At the HSE level, YSc2AlS6 (space group R3) shows a calculated least direct gap of 3.16 eV and a calculated band gap with spin-orbit coupling of 2.73 eV.